PBE gives C11b AlCr₂ (+2% axial strain in the [110] direction) a lowest zone-centre optic mode frequency (negative when imaginary) of 206.4 1/cm.